{"formula": "gallium aluminum nitride GaAlN2", "sg": "P3m1, no. 156", "case": "P3m1 order with 33% unlike pairs", "xc": "MACE-MPA-0 (machine-learned potential)", "average volume per atom [Å^3/atom]": 11.2}
{"formula": "gallium indium oxide GaInO3", "sg": "R3c, no. 161", "case": "+1.5% biaxial strain in the (0001) plane", "xc": "PBE", "hole conductivity effective mass (directional harmonic mean) [mₑ]": 1.672, "strain-induced change in total energy [meV/atom]": 5.432, "mean biaxial stress (tension positive) [GPa]": 5.200}
{"formula": "Ti3Ta3C4Si2", "sg": "P3m1, no. 156", "xc": "PBE", "cell parameter a [Å]": 3.128, "lattice constant c [Å]": 17.78, "crystal density [g cm⁻³]": 8.714, "average nearest-neighbor distance [Å]": 2.243, "smallest first-neighbour distance of tantalum [Å]": 2.172, "d_max from Ta to its first coordination shell [Å]": 2.236}
{"formula": "InGaScAlO6", "sg": "R3, no. 146", "xc": "WC", "average volume per atom [Å^3/atom]": 10.7}
{"formula": "gadolinium lanthanum oxide GdLaO3", "sg": "P3m1, no. 156", "xc": "SevenNet-0 (machine-learned potential)", "average volume per atom [Å^3/atom]": 15.6}
{"formula": "potassium zinc oxide K2Zn6O7", "sg": "P4_2/mnm, no. 136", "case": "-2.4% biaxial strain in the (001) plane, other dimensions held", "xc": "HSE06@PBE", "calculated smallest valence-to-conduction band gap at the same k-point [eV]": 2.676}
{"formula": "potassium tantalum niobium oxide K2TaNbO6", "sg": "R3m, no. 160", "case": "at 4 GPa", "xc": "WC", "remark": "doubtful", "average electron effective mass [mₑ]": 0.38}
{"formula": "lead zirconium titanium oxide Pb2ZrTiO6", "sg": "I4mm, no. 107", "case": "-2.4% biaxial strain in the (001) plane", "xc": "GLLB-SC", "calculated smallest valence-to-conduction band gap at the same k-point [eV]": 4.325}